First-principles data

1. InGa<sub>3</sub>AlP<sub>5</sub> (No. 160): GGA-PBEsol C<sub>13</sub> 41.55 GPa, C<sub>33</sub> 164.2 GPa, C<sub>44</sub> 40.02 GPa, ν<sub>VRH</sub> 0.261, empirical-model Hv 6.900 GPa, polycrystalline longitudinal sound velocity 5.973 km s⁻¹
2. ZrSi5N8 (R-3m): GFN1-xTB (tight binding) C<sub>13</sub> 139.2 GPa, C<sub>33</sub> 440.9 GPa, C<sub>44</sub> 139.1 GPa
3. SnSiC<sub>2</sub> (No. 160): GGA-PBEsol C<sub>13</sub> 65.44 GPa, C<sub>33</sub> 401.7 GPa, C<sub>44</sub> 99.54 GPa
4. RhAuSn2 (P-3m1): GGA-PBE C<sub>13</sub> 69.14 GPa, C<sub>33</sub> 204.2 GPa, C<sub>44</sub> 42.91 GPa, ν<sub>VRH</sub> 0.355, polycrystalline longitudinal sound velocity 3.748 km s⁻¹, transverse acoustic velocity v<sub>T</sub> in polycrystalline form 1.778 km s⁻¹
5. Sb<sub>2</sub>STe<sub>2</sub> (No. 160): PBE+D3(BJ) C<sub>13</sub> 27.77 GPa, C<sub>33</sub> 50.11 GPa, C<sub>44</sub> 35.82 GPa, ν<sub>VRH</sub> 0.247
6. NaAu<sub>3</sub>Se<sub>2</sub> (No. 164): PBEsol+D3(BJ) C<sub>13</sub> 24.21 GPa, C<sub>33</sub> 38.27 GPa, C<sub>44</sub> 19.77 GPa, ν<sub>VRH</sub> 0.374, polycrystalline longitudinal sound velocity 2.278 km s⁻¹, transverse acoustic velocity v<sub>T</sub> in polycrystalline form 1.021 km s⁻¹
7. Cd<sub>2</sub>MgSeTe<sub>2</sub> (No. 156): GGA-PBE C<sub>13</sub> 25.21 GPa, C<sub>33</sub> 64.08 GPa, C<sub>44</sub> 12.14 GPa, ν<sub>VRH</sub> 0.337, polycrystalline longitudinal sound velocity 3.396 km s⁻¹, transverse acoustic velocity v<sub>T</sub> in polycrystalline form 1.682 km s⁻¹
8. Al<sub>2</sub>SeS (No. 186): PBEsol+D3 C<sub>13</sub> 15.06 GPa, C<sub>33</sub> 51.45 GPa, C<sub>44</sub> 11.85 GPa, ν<sub>VRH</sub> 0.260
9. RuCoAl<sub>2</sub> (No. 123): GGA-PBEsol C<sub>13</sub> 144.0 GPa, C<sub>33</sub> 341.4 GPa, C<sub>44</sub> 134.6 GPa, ν<sub>VRH</sub> 0.258, polycrystalline longitudinal sound velocity 7.071 km s⁻¹, transverse acoustic velocity v<sub>T</sub> in polycrystalline form 4.038 km s⁻¹
10. PtCuAl (No. 156): GGA-PBEsol C<sub>13</sub> 124.6 GPa, C<sub>33</sub> 310.2 GPa, C<sub>44</sub> 60.77 GPa, ħω_p (directional average) 6.994 eV, ħω_p,ab 6.606 eV, intraband plasma frequency ω<sub>p</sub> (E ∥ c) 7.710 eV
11. Li2TaNbO6 (R-3): GGA-PBEsol C<sub>13</sub> 104.8 GPa, C<sub>33</sub> 285.3 GPa, C<sub>44</sub> 111.3 GPa, ν<sub>VRH</sub> 0.227, polycrystalline longitudinal sound velocity 6.833 km s⁻¹, transverse acoustic velocity v<sub>T</sub> in polycrystalline form 4.062 km s⁻¹
12. LuBi<sub>2</sub>O<sub>4</sub>Cl (No. 123): r²SCAN C<sub>13</sub> 32.55 GPa, C<sub>33</sub> 93.81 GPa, C<sub>44</sub> 25.87 GPa, ν<sub>VRH</sub> 0.270, polycrystalline longitudinal sound velocity 4.016 km s⁻¹, transverse acoustic velocity v<sub>T</sub> in polycrystalline form 2.253 km s⁻¹